Calculated properties

Q: What does RPBE ΔSCF on r2SCAN+rVV10 geometries give for a surface Mo atom (bonded to 10 Mo, and to Cl of the adsorbate; level with the adsorbate-free surface's top heavy atom; one of 6 alike) beside the adsorbed product of the step MoOCl4 → MoOCl3* + Cl* on uncovered (110) face of molybdenum (coverage 0.89 × 10¹⁴ cm⁻²) (remark: its lab check passed, but had no case like this; the product may have lower forms)?
A: The Mo 3d5/2 core-level binding energy (CLBE, Fermi-level reference, aligned to one measured peak) is 227.73 eV and the Mo 3d5/2 binding energy shift relative to the substrate peak is -0.16 eV.